{"formula": "SnTc2Br6", "sg": "P3", "xc": "r2SCAN", "volume [A^3/atom]": 28.9}
{"formula": "pyrochlore Y2Hf2O7", "sg": "Fd-3m", "xc": "r2SCAN", "self-trapping energy of the hole polaron [eV]": 0.60, "single-particle level of the hole polaron measured from the VBM [eV]": 1.96}
{"formula": "spinel magnesium manganite", "sg": "I4₁/amd, no. 141", "xc": "r2SCAN", "theoretical VBM–CBM gap [eV]": 1.44}
{"formula": "CsCuHgSiS₄", "sg": "I2₁2₁2₁, no. 24", "xc": "HSE06", "volume [A^3/atom]": 31.4}
{"formula": "RbSbS₃", "sg": "P2₁, no. 4", "xc": "r2SCAN", "B_0 [GPa]": 15}
{"formula": "Ti₂W₃N₅", "sg": "Ama2, no. 40", "xc": "PBEsol", "shear modulus G [GPa]": 261, "Young's modulus (Y) [GPa]": 634}
{"formula": "Co5Ga2Ge2", "sg": "R-3m", "xc": "r2SCAN", "crystal density [g/cm^3]": 8.53, "cohesive energy of the solid [eV per atom]": 4.15, "DOS at the Fermi level [per eV per atom]": 0.531}
{"formula": "Pb₂₁CoV₆O₂₈(PO₄)₇", "sg": "R3, no. 146", "xc": "r2SCAN+rVV10", "volume [A^3/atom]": 14.1}
{"formula": "Zn₃BeTe₄", "sg": "P-43m, no. 215", "case": "H interstitial (Hᵢ)", "xc": "the study of a defect in HSE06 (with r2SCAN+rVV10's lattice and size correction)", "HSE06 donor ionization energy [eV]": 1.83, "HSE06 defect acceptor level above the VBM [eV]": 0.93, "deepest defect level from the nearest band edge (HSE06) [eV]": 0.93, "H⁺ interstitial formation energy at the valence band edge with respect to gas-phase H₂ (HSE06 hybrid functional) [eV]": 1.34}
{"formula": "LiAuO₂", "sg": "C2/m, no. 12", "xc": "r2SCAN", "volume [A^3/atom]": 11.3}
{"formula": "CuBS2", "sg": "Cmc21", "xc": "r2SCAN+rVV10", "heat of formation [eV per atom]": -0.36}
{"formula": "LaAlO₃ (LAO)", "sg": "I4/mcm, no. 140", "xc": "r2SCAN", "crystal density [g/cm^3]": 6.52, "energy above the convex hull of competing phases [meV/atom]": -69, "cohesive energy of the solid [eV per atom]": 6.83, "measured": "LaAlO3 (pseudocubic perovskite, R-3c): density 6.51 g/cm³ (single crystal, 298 K)"}
{"formula": "CaSe (calcium selenide)", "sg": "R-3m, no. 166", "xc": "r2SCAN", "heat of formation [eV per atom]": -2.27, "measured": "CaSe (cubic, Fm-3m): formation enthalpy -364 kJ/mol"}
{"formula": "Rh2Pd6ZnIn7", "sg": "Fd-3m", "case": "(110) surface", "xc": "r2SCAN", "remark": "on the RhPd3ZnIn3 side of (110), next to Rh", "DFT-r2SCAN reaction barrier for H₂ dissociation from the adsorbed molecular precursor [eV]": 0.04, "energy of dissociatively adsorbed H₂ with adjacent fragments, using the r²SCAN functional [eV]": -0.24, "r2SCAN TS energy for H₂ dissociation relative to the gas-phase molecule and clean surface [eV]": -0.17}
{"formula": "Cs₃Ta₂As₄O₁₂Cl", "sg": "P-3, no. 147", "xc": "r2SCAN", "B_0 [GPa]": 20}
{"formula": "Sc₃V₇C₈", "sg": "I4/m, no. 87", "xc": "PBEsol", "volume [A^3/atom]": 10.7}
{"formula": "Na₄Pd₂P₄H", "sg": "P4/mnc, no. 128", "xc": "r2SCAN+rVV10", "net magnetic moment μ [μ_B/atom]": 0.00}
{"formula": "CsLaSi2Te2O12", "sg": "P-3", "xc": "r2SCAN+rVV10", "crystal density [g/cm^3]": 5.06, "energy above the convex hull of competing phases [meV/atom]": 44, "cohesive energy of the solid [eV per atom]": 5.25}
{"formula": "Co3Ni", "sg": "Pm-3m", "xc": "r2SCAN", "volume [A^3/atom]": 10.7}
{"formula": "ilmenite-type MgMnO₃", "case": "ion: Cu, by: interstitial, directions: 1", "xc": "a learned potential (on structures that it relaxed and DFT didn't)", "copper interstitial migration energy along the most favorable pathway (machine-learning potential) [eV]": 2.46}
{"formula": "Sr₃Rh₂Bi₃", "sg": "Cmcm, no. 63", "xc": "r2SCAN+rVV10", "crystal density [g/cm^3]": 8.19, "energy above the convex hull of competing phases [meV/atom]": 55, "cohesive energy of the solid [eV per atom]": 3.86, "DOS at the Fermi level [per eV per atom]": 0.58}
{"formula": "marcasite-type iron diphosphide", "sg": "Pnnm, no. 58", "xc": "HSE06", "theoretical VBM–CBM gap [eV]": 1.56, "measured": "band gap 0.4 eV (C18)"}
{"formula": "FeRuPtGe", "sg": "Pmn2₁, no. 31", "xc": "r2SCAN", "volume [A^3/atom]": 13.9}
{"formula": "Hf₃TiPoTe", "sg": "P4mm, no. 99", "xc": "LDA", "B_0 [GPa]": 60}